Calculated properties

Si incorporated on the Ga sublattice in monoclinic ZnGaInO4 (No. 10) (row-type Ga/Zn arrangement, net charge: +1, defect symmetry: Cs) was studied in RPBE at r2SCAN's lattice, where its interatomic distance d_Si–O from the defect Si, averaged over 4 adjacent O atoms equals 1.676 Å.